Simulation summary

- HfZr2TiO8 (Pm): HSE calculated VBM–CBM gap 5.0 eV
- tetragonal CaMgAu2Sn (I-4m2), at the lattice parameters of SrMgAu2Sn: GGA-PBEsol calculated VBM–CBM gap 0.0 eV
- rhombohedral Y2SbTe (R3m): LDA (VWN) calculated VBM–CBM gap 0.0 eV
- rhombohedral Sr2SbI (R-3m): revTPSS calculated VBM–CBM gap 1.2 eV
- monoclinic InGa5Te3Se3 (Cm), +2% strain along [010], no Poisson relaxation: HSE06+D3(BJ) calculated VBM–CBM gap 1.5 eV
- L12 Mn3Ge (Pm-3m), under biaxial strain of +2% in the (001) plane, other dimensions fixed: HSEsol calculated VBM–CBM gap 0.0 eV [lab value: unstrained Mn3Ge (phase not stated): band gap 0 eV (a metal, no gap)]
- InAl3AsSb3 (Cm), +3% biaxial strain in the (001) plane: M06 calculated VBM–CBM gap 1.1 eV
- trigonal Ba2CaS3 (P-3m1): LC-ωPBE calculated VBM–CBM gap 7.9 eV
- LaSeCl (Pnma): LDA calculated VBM–CBM gap 1.2 eV
- cubic CaMgAgY (F-43m), +1.2% axial strain in the [110] direction: HSE calculated VBM–CBM gap 0.0 eV
- GaAl5Sb6 (P3m1): M06-2X calculated VBM–CBM gap 3.5 eV
- orthorhombic ordered In0.2Al0.8Sb (Imm2), under biaxial strain of +3% in the (001) plane, other dimensions fixed: HSE calculated VBM–CBM gap 1.2 eV